Computed values

Within HSE06 ΔSCF, a Si atom (bonded to 3 O at 1.60 to 1.64 Å and 1 Si at 2.42 Å; 1.2 Å from the defect's centre; 1.8 Å into the amorphous SiO2 from the interface) at an O vacancy (charge 0; 0.6 Å into the amorphous SiO2 from the interface) in a stack of SiO2/Si0.75Ge0.25(110) stack with the Si0.75Ge0.25 coherently strained to silicon (remark: atoms' shifts narrowly missed their lab check; one small model of the interface; the frozen core made Si's shifts 12% too large in test molecules) is found to have a Si 2p core-level shift relative to the same atom in the defect-free structure of -0.72 eV.
A Si atom (bonded to 3 C at 1.90 to 1.96 Å and 1 Si at 2.49 Å; 1.9 Å from the defect's centre; 6.4 Å into the 4H-SiC from the interface at the C face (000-1) of 4H-SiC) at a C vacancy (charge -2; 6.4 Å into the 4H-SiC from the interface at the Si face (0001) of 4H-SiC) in a stack of 4H-SiC/SiO2 heterostructure formed on the polar faces was studied in HSE06 ΔSCF (remark: atoms' shifts narrowly missed their lab check; one small model of the interface; the frozen core made Si's shifts 12% too large in test molecules), where its ΔBE(Si 2p) vs. the interior average of defect-free 4H-SiC equals -1.76 eV.
A Si atom (bonded to 1 Cl at 2.06 Å and 3 Si at 2.34 to 2.39 Å; bonded to the added Cl; 1.4 Å into the Si from the interface) at a Si dangling bond (backed by three Si) with added Cl (charge 0; 0.4 Å into the Si from the interface) in a stack of nitrided SiO2/Si(001) was studied in r²SCAN ΔSCF on HSE06 geometries (remark: atoms' shifts narrowly missed their lab check; one small model of the interface; the frozen core made Si's shifts 12% too large in test molecules), where its silicon 2p core-electron binding energy relative to its average inside the Si with the defect absent equals 0.88 eV.
Within r²SCAN ΔSCF, F on C's site next to Ti on Si's site in 4H-SiC [P63mc] (4H polytype, charge -1, on the C site with 4 Si at 1.89 Å and the Si site with 4 C at 1.89 to 1.90 Å, atom: Si with 1 F at 1.60 Å and 3 C at 1.83 to 1.84 Å, 1.6 Å from the defect) (remark: such values missed their lab check; the frozen core may make Si's shifts 10 to 20% too large) is found to have a ΔEB(Si 2p) relative to the same site in the perfect lattice of 0.52 eV, a Si 2p XPS chemical shift vs. the mean of all silicon sites in the defect-free crystal of 0.50 eV, an initial-state term of ΔEB(Si 2p) (defective minus perfect crystal, same site) of 0.35 eV and a screening contribution to the Si 2p binding-energy shift with respect to the corresponding site in the pristine crystal of 0.17 eV.
A Si atom (bonded to 3 O at 1.61 to 1.67 Å and 1 Si at 2.47 Å; 1.3 Å from the defect's centre; 5.0 Å into the amorphous SiO2 from the interface) at an O vacancy (charge 0; 4.9 Å into the amorphous SiO2 from the interface) in a stack of m-phase HfO2(001) on an amorphous SiO2 layer was studied in r²SCAN ΔSCF on HSE06 geometries (remark: atoms' shifts narrowly missed their lab check; one small model of the interface; the frozen core made Si's shifts 12% too large in test molecules), where its Si 2p core-level shift relative to the same atom in the defect-free structure equals -0.58 eV.